DFT results

| Crystal | Functional | Remark | n-SBH [eV] | p-SBH [eV] | observed |
|---|---|---|---|---|---|
| cubic Ir (111)/cubic CaO (100) | r2SCAN+rVV10 with HSE06 band edges | this method failed a lab check: a barrier's change between two metals on one substrate | 2.81 | 2.50 | - |
| monolayer PdSe2 on RhTe2 | r2SCAN+rVV10 with HSE06 band edges | this method failed a lab check: a barrier's change between two contacts, against spectra | 1.22 | 1.03 | - |
| Tm/ZnSe (110) | r2SCAN with HSE06 band edges | this method failed a lab check: a barrier's change between two contacts on one III–V crystal; this method failed a lab check: a barrier's change between two nitrides or other such compounds on Si or Ge; 4f levels left out | 0.103 | 2.19 | - |
| RuO2 on CdS(0001) | r2SCAN with HSE06 band edges | this method failed a lab check: a barrier's change between two contacts on one III–V crystal; this method failed a lab check: a barrier's change between two nitrides or other such compounds on Si or Ge | 1.15 | 1.02 | RuO2 on CdS: Schottky barrier for electrons 0.5 eV |